Calculated properties

- Y2ScRh3 (Cmmm): PET-OMat-S (machine-learned potential) Voigt–Reuss–Hill shear modulus 46.19 GPa, E_VRH 122.0 GPa, ν (Hill average) 0.321, polycrystalline longitudinal sound velocity 4.774 km/s, aggregate shear-wave velocity V_S 2.450 km/s, elastic-constant Debye temperature T_D 305.5 K